OH-terminated α-cristobalite SiO2(101) with 4.9 single Si-OH groups per nm², gain peak (mostly the antisymmetric deformation of CH3 bonded to N) in the infrared difference spectrum (after less before, reacting groups only, field normal to the surface, 20 cm-1 line width) of the step O-H* + HfCp(NMe2)3 → O-Hf(NMe2)3* + CpH, 1.6 nm² surface cell by r2SCAN+rVV10 (remark: such values missed their lab check in r2SCAN+rVV10; the product may have lower forms) => harmonic frequency ω 1488 cm-1
β-Si3N4 in P63/m, no. 176, Si–Ge defect pair (Si_N–Ge_Si), charge +2, Cs symmetry, local vibrational mode: the 3rd highest of 3, mostly of atoms other than the defect's Si, in a phonon gap by HSE06 at r2SCAN's lattice (remark: its lab check passed, but had no case like this; may lie within the host's longitudinal optical band) => harmonic frequency ω 764 cm-1
hexagonal La2O3 in P-3m1, interstitial H next to interstitial H, charge 0, C2h symmetry, local vibrational mode: the 3rd highest of 4, mainly a rattling of the whole H2 molecule by r2SCAN => harmonic frequency ω 720 cm-1
3C-SiC, H–H defect pair (H_i–H_i), 3C polytype, charge 0, Cs symmetry, local vibrational mode: the highest of 5, mainly a stretch of C-H by RPBE at r2SCAN's lattice (remark: rough, as the stretch pulls hard on its neighbours) => harmonic frequency ω 3167 cm-1
(OH + H)/GaAs(110) at full coverage (one OH atop each surface Ga, one H atop each surface As), band of the Ga-O stretch of OH bonded to Ga (3 modes per cell) at the reacting site after the step O-H* + SiMe3(NMe2) → O-SiMe3* + HNMe2, 1.4 nm² surface cell by rev-vdW-DF2 (remark: the product may have lower forms) => intensity-weighted centroid of the harmonic frequencies 589 cm-1
pristine Ru(0001) slab, band of the umbrella of CH3 bonded to three Ru (one mode per cell) at the reacting site after the step OMe* → O* + CH3* (earlier: OMe is adsorbed alone), 1.0 nm² surface cell by r2SCAN+rVV10 (remark: such values missed their lab check in r2SCAN+rVV10; the product may have lower forms) => harmonic frequency ω 1190 cm-1, harmonic wavenumber after deuteration (H → D) 893 cm-1
pristine Mo(110) slab, band of the rock of CH3 bonded to N (the 3rd highest in wavenumber of 4 such; one mode per cell) at the reacting site before the step NMe2* + H* → HNMe2 (earlier: HNMe2 dissociates at a bond to H), 1.1 nm² surface cell by PBEsol (remark: such values missed their lab check in r2SCAN+rVV10) => harmonic frequency ω 1023 cm-1
hydroxylated α-Al2O3(0001), with 15.3 bridging OH per nm², band of the bend of CH bonded to two C and Ru (mixed with the skeletal bend at CH bonded to two C and Ru; the 5th highest in wavenumber of 7 such; 3 modes per cell) at the reacting site after the step Ru(chd)(CO)3 → Ru(chd)(CO)2* + CO (chd = 1,3-cyclohexadiene), 1.4 nm² cell by rev-vdW-DF2 (remark: such values missed their lab check in r2SCAN+rVV10; the product may have lower forms) => intensity-weighted centroid of the harmonic frequencies 987 cm-1
amorphous HfO2 surface with 6.7 OH groups per nm², band of the O-H stretch of hydrogen-bonded OH bonded to Hf (one mode per cell) at the reacting site before the step O-H* + MoO2Cl2 → O-MoO2Cl* + HCl, 1.2 nm² surface cell by PBEsol (remark: such values missed their lab check in r2SCAN+rVV10; one small patch, and a learned potential made the glass) => harmonic frequency ω 3473 cm-1
rutile GeO2 in P42/mnm, no. 136, H–vacancy defect pair (H_i–v_O), charge +1, C2v symmetry, local vibrational mode: the 3rd highest of 3 by RPBE at r2SCAN's lattice (remark: the H fills the vacancy) => harmonic frequency ω 908 cm-1
amorphous InGaZnO4 surface with 6.9 OH groups per nm², band of the Al-O stretch of O bonded to Al and two Zn (one mode per cell) at the reacting site after the step O-AlCl2* + H2O → O-AlCl(OH)* + HCl (earlier: AlCl3 monomer binds at O-H and loses Cl as HCl), 1.2 nm² surface cell by rev-vdW-DF2 (remark: such values missed their lab check in r2SCAN+rVV10; one small patch, and a learned potential made the glass; the product may have lower forms) => harmonic frequency ω 801 cm-1
diamond-cubic Ge, C–Bi defect pair (C_Ge–Bi_Ge), at the measured lattice, charge +1, C3v symmetry, local vibrational mode: the highest of 2, 2-fold degenerate by HSE06 => vibrational wavenumber in the harmonic approximation using a cell with 64 sites and a single k point 562 cm-1
wurtzite AlN, N–Sc defect pair (N_i–Sc_Al), charge -3, Cs symmetry, local vibrational mode: the highest of 3, mostly of atoms other than the defect's N by RPBE at r2SCAN's lattice => vibrational wavenumber in the harmonic approximation using a cell with 72 sites and a single k point 1052 cm-1